DFT results

interstitial H near the interface of Si0.5Ge0.5 strained to Si(001), site 8.1 Å into the Si0.5Ge0.5 layer from interface 1, +1 charge state bonded to 1 Ge + 1 Si, -1 charge state bonded to 1 Si
functional: TASK
remark: one site in one model; the same calculation in HSE06 missed its lab check
transition level above valence band of Si0.5Ge0.5 (+1/-1): 0.15 eV

H_i near the SiO2/Si0.5Ge0.5(001) interface, Si0.5Ge0.5 coherently strained to Si, site 8.4 Å into the Si0.5Ge0.5 layer from interface 1, +1 charge state bonded to 1 Ge + 1 Si, -1 charge state bonded to 1 Si
functional: HISS
remark: one site in one model; a metastable level in HSE06; the same calculation in HSE06 missed its lab check
transition level above valence band of Si0.5Ge0.5 (+1/0): 0.74 eV
transition level above valence band of Si0.5Ge0.5 (0/-1): 0.20 eV